Calculated properties

[HSE06 (relaxed in HSE06)] N_O defect in a-In-Ga-Zn-O with a cation ratio of In:Ga:Zn = 2:2:1, on a host O site, original nearest neighbours Ga (1.83 Å), Ga (1.99 Å) and In (2.14 Å) (remark: a learned potential made the glass; not checked against measurements, and a related check on crystals missed; one site in one model): (+1/0) defect level below the bottom of the conduction band = 1.29 eV, (0/-1) defect level below the bottom of the conduction band = 0.63 eV, (+1/-1) defect level above the top of the valence band = 1.45 eV, (+1/0) defect level above the top of the valence band = 1.12 eV, (0/-1) defect level above the top of the valence band = 1.78 eV
[HSE06 (relaxed in HSE06)] N_O defect in a-In-Ga-Zn-O with a cation ratio of In:Ga:Zn = 3:1:1, former O site (originally 3 × Zn at 1.96/2.06/2.14 Å, 1 × In at 2.08 Å) (remark: a learned potential made the glass; not checked against measurements, and a related check on crystals missed; the RPA puts such levels lower in energy; one site in one model): (+1/-1) defect level below the bottom of the conduction band = 0.33 eV
[HSE06 (relaxed in HSE06)] O_i in a-InGaZnO₄ (quench rate 3 K/ps), at a site where it rests at charge 0 as a peroxide ion, with O bonded to Ga at 1.89 Å, Zn at 2.01 Å, Ga at 2.27 Å, and O bonded to Ga at 1.96 Å, Zn at 2.26 Å (remark: a learned potential made the glass; not checked against measurements, and a related check on crystals missed; the RPA puts such levels lower in energy; one site in one model): (0/-2) defect level below the bottom of the conduction band = 1.00 eV
[DD-PBE0] N-doped amorphous In-Ga-O (one N_O, In:Ga = 1:5), on a host O site, original nearest neighbours Ga (1.87 Å), Ga (1.94 Å) and In (2.16 Å) (remark: a learned potential made the glass; not checked against measurements, and a related check on crystals missed; one site in one model; includes a lasting rearrangement of the glass): (+1/-1) defect level below the bottom of the conduction band = 1.92 eV, (+1/-1) defect level above the top of the valence band = 2.40 eV
[HISS] interstitial oxygen in amorphous indium zinc oxide (In:Zn = 5:1), at a site where it rests at charge 0 as a peroxide ion, with O bonded to In at 2.19 Å, In at 2.26 Å, In at 2.37 Å, and O bonded to In at 2.18 Å, Zn at 2.20 Å, In at 2.23 Å (remark: a learned potential made the glass; not checked against measurements, and a related check on crystals missed; a single hole may be bound too weakly; one site in one model; a lower form of another sort isn't counted): (0/-1) defect level below the bottom of the conduction band = 0.51 eV, (-1/-2) defect level below the bottom of the conduction band = 1.32 eV, (0/-1) defect level above the top of the valence band = 2.31 eV, (-1/-2) defect level above the top of the valence band = 1.50 eV
[r²SCAN] peroxy linkage formed by self-trapped holes (charge state +2) in an amorphous oxide of In and Zn in the atomic ratio 1:1, at most a few Å from an O site at E_VBM, starting coordination 3 × Zn (r = 1.95, 1.97, 2.16 Å) + 1 × In (r = 2.17 Å) (remark: a learned potential made the glass; not checked against measurements, and a related check on crystals missed; one site in one model): (+2/0) defect level below the bottom of the conduction band = 0.80 eV, (+2/0) defect level above the top of the valence band = 0.04 eV
[HSE06 (relaxed in HSE06)] interstitial O in amorphous In-Ga-Zn-O with an In:Ga:Zn atomic ratio of 1:2:1, at a site where it rests at charge 0 as a peroxide ion, with O bonded to Zn at 2.00 Å, Zn at 2.03 Å, Zn at 2.14 Å, and O bonded to Ga at 2.03 Å (remark: a learned potential made the glass; not checked against measurements, and a related check on crystals missed; one site in one model): (0/-1) defect level below the bottom of the conduction band = 0.38 eV, (-1/-2) defect level below the bottom of the conduction band = 1.76 eV, (0/-2) defect level above the top of the valence band = 1.77 eV, (0/-1) defect level above the top of the valence band = 2.46 eV, (-1/-2) defect level above the top of the valence band = 1.08 eV
[r²SCAN] F_O defect in a-In-Ga-Zn-O with a cation ratio of In:Ga:Zn = 1:4:1, O site, original bond lengths 1.91 Å (Ga), 1.92 Å (Zn), 2.44 Å (In) (remark: a learned potential made the glass; not checked against measurements; one site in one model): (+1/-1) defect level below the bottom of the conduction band = -0.66 eV
[HSE06 (relaxed in HSE06)] N on O's site in amorphous In-Ga-Zn oxide (In:Ga:Zn = 4:1:1), at an O site originally bonded to Ga at 1.98 Å, Zn at 2.05 Å, In at 2.11 Å, In at 2.21 Å (remark: a learned potential made the glass; not checked against measurements, and a related check on crystals missed; one site in one model; may include the glass's own relaxation): (0/-1) defect level below the bottom of the conduction band = 1.03 eV, (0/-1) defect level above the top of the valence band = 1.32 eV
[HISS] F-doped amorphous In-Zn-O (one F_O, In:Zn = 1:2), O site originally coordinated by Zn (1.88 Å) and two In (2.03 and 2.05 Å) (remark: a learned potential made the glass; not checked against measurements; one site in one model): (+1/-1) defect level below the bottom of the conduction band = -0.18 eV
[HSE06] V_O in amorphous In-Ga-Zn-O (In:Ga:Zn = 1:3:6 at. ratio), averaged over 12 sites with 1 Ga and 3 Zn around the O site (remark: a learned potential made the glass; not checked against measurements; the RPA puts such levels lower in energy; some of its traps are shallow in r2SCAN, and may ionise in a larger cell): (+2/0) defect level below the bottom of the conduction band = 0.01 eV, position of the +2/0 charge-state transition below the conduction band bottom, once each charge state has taken any downhill hop = -0.06 eV, E_CBM − E(+2/0) with both charge states at the same site = 0.16 eV
[HSE06 (relaxed in HSE06)] N_O defect in a-In-Ga-Zn-O with a cation ratio of In:Ga:Zn = 5:1:6, O site, defect-free cell: d(O–In) = 2.03, 2.09 Å, d(O–Zn) = 2.05, 2.44 Å (remark: a learned potential made the glass; not checked against measurements, and a related check on crystals missed; one site in one model): (+1/0) defect level below the bottom of the conduction band = 0.15 eV, (0/-1) defect level below the bottom of the conduction band = 0.52 eV, (+1/-1) defect level above the top of the valence band = 1.92 eV, (+1/0) defect level above the top of the valence band = 2.10 eV, (0/-1) defect level above the top of the valence band = 1.74 eV